Formula  Space group  System  Theory  Remark  Result
amorphous InGaZnO$_4$ surface with 6.9 OH groups per nm²  -  band of the bend of OH bonded to Ga and In (the highest in wavenumber of 3 such; one mode per cell), 1.2 nm² cell  rev-vdW-DF2  not checked against measurements; one small patch, and a learned potential made the glass  infrared intensity (per cell, field normal to the surface) 4.6 km/mol
transformation of H$_2$O$_2$ plus SiF$_2$(OH)(SiH$_3$) into H$_2$O plus SiF$_2$(OH)(OSiH$_3$) under aqueous conditions  -  undissociated molecules at 1 mol/L in pure water, no explicit solvent  ωB97M-V/SMD//B3LYP-D4  checked against only a few measurements  Gibbs energy of reaction at 25 °C -538.1 kJ/mol; electronic energy of reaction -557.4 kJ/mol
cubic GaAs  F-43m  in tension along [221], other stresses relaxed  r2SCAN meta-GGA  -  volume change (at 1% tensile strain) 0.6 %; volume change (at 2.5% tensile strain) 1.5 %; volume change (at 5% tensile strain) 3.1 %; volume change (at 7.5% tensile strain) 4.6 %; volume change (at 10% tensile strain) 6.2 %; volume change (at 12.5% tensile strain) 7.8 %
a-InGaZnO (In:Ga:Zn = 3:1:2)  -  O atom (bonded to 2 In and 2 Zn; 3.61 Å from the defect) at an O vacancy (charge +2; the missing O was bonded to 2 In and 2 Zn; nearest metals Zn at 1.9 Å, In at 2.2 Å, In at 2.3 Å, Zn at 2.5 Å and In at 3.6 Å)  HSE06 on r2SCAN geometries  such values missed their lab check; a learned potential made the glass  quadrupole coupling C_Q of ¹⁷O -3.01 MHz
a-Si$_3$N$_4$ with 4.3 NH$_2$/nm² and 4.3 NH/nm²  -  reaction N-H* + HfCp2Me2 → N-Hf(C5H5)2Me* + CH4 (HfCp2Me2 = bis(cyclopentadienyl)dimethylhafnium) at a full inhibitor layer of butanal (bound by butanal → C4H8O*; 0.9 per nm²), 1.16 nm² cell  HSE06-D3(BJ)//r2SCAN+rVV10  not checked against measurements; its edge-sharing tetrahedra may be unusually reactive; one patch of a glass that a learned potential made; the slab has a lower form  transition-state energy (relative to the separated reactants) -0.08 eV; activation barrier (from the adsorbed state) 0.91 eV; shift of the transition-state energy by the inhibitor (inhibited less uninhibited surface, each at its best site) -0.01 eV; reaction energy (from the separated reactants to the adsorbed products) -2.02 eV; reaction energy (from the separated reactants to the separated products) -1.84 eV
t-phase ZrO$_2$ (space group P42/nmc) with 6.25 cation% Sc and 6.25 cation% V  -  stress-free, one quasi-random Zr28Sc2V2O64 cell  r2SCAN+rVV10  the cell is held, and may deform if free  mean Born effective charge of Sc 4.12 e; mean Born effective charge of Zr 5.47 e; mean Born effective charge of V 4.88 e; mean Born effective charge of O -2.67 e
tetragonal PbTiO$_3$  -  P on the O site, on the 1b site with 1 Ti neighbours at a mean 1.76 Å  r2SCAN meta-GGA  -  distance from the P atom to its nearest neighbour, O (charge +7) 1.54 Å; displacement of the P atom from the lattice site (charge +7) 2.58 Å; distance from the P atom to its nearest neighbour, Ti (charge -1) 2.25 Å; displacement of the P atom from the lattice site (charge -1) 0.08 Å
O$_2$ adsorbed on the Al/Ir-terminated IrAl(110) surface  -  -  RPBE//rev-vdW-DF2  the same calculation in rev-vdW-DF2 missed its lab check on binding energies; some starts fell apart, so it may be short-lived  harmonic free energy of adsorption at 10 Pa (200 °C) 0.69 eV; harmonic free energy of adsorption at 10 Pa (300 °C) 0.94 eV; harmonic free energy of adsorption at 10 Pa (400 °C) 1.18 eV
clean (0001) facet of Ru  -  reaction SiMe3(NHSiMe3) → SiMe3* + NHSiMe3* (SiMe3(NHSiMe3) = hexamethyldisilazane), 1.01 nm² cell, gas at 10 Pa  transition-state theory on optB88-vdW//r2SCAN+rVV10  r2SCAN+rVV10 missed its lab check on sticking probabilities; from a constrained structure, not a true saddle; with estimated vibrations  log10 of the rate constant of the reaction from the adsorbed state in s⁻¹ (250 °C) 6.2
AlH(acac) adsorbed on Al/Ni-terminated NiAl(110)  -  acac: acetylacetonate  rev-vdW-DF2  -  net Bader charge on the adsorbate 0.65 e; work function change on adsorption (one adsorbate per 0.94 nm²) -1.47 eV; highest harmonic wavenumber of the adsorbate 3120 cm-1
amorphous SiO2 with 4.1 OH per nm²  -  reaction C5H9O2* + H2 → tBuCOOH + H* at a full inhibitor layer of pivalic acid (bound by tBuCOOH + OH* → C5H9O2* + H2O; 2.8 per nm²), 1.45 nm² cell  optB88-vdW//r2SCAN+rVV10  r2SCAN+rVV10 missed its lab check on layers' densities and losses; one patch of a glass that a learned potential made; the slab has a lower form  activation barrier (from the adsorbed state) 1.89 eV; transition-state energy (relative to the separated reactants) 1.71 eV; reaction energy (from the separated reactants to the adsorbed products) 0.49 eV; reaction energy (from the separated reactants to the separated products) 1.27 eV; desorption energy of the gaseous product 0.79 eV
third transition state for cleavage of the Si–O bond in the SiO$_2$ cluster model SiF$_3$-OSiH$_3$ by H$_2$F$_3$⁻ in aqueous solution  -  3 further explicit waters, etchant at 1 mol/L, associative path; at this point: H transfer  ωB97M-V/SMD//B3LYP-D4  -  Si-O Wiberg bond order (bond to the leaving group) 0.45; intrinsic atomic orbital charge on the central Si 1.99 e; intrinsic atomic orbital charge on the leaving O -0.92 e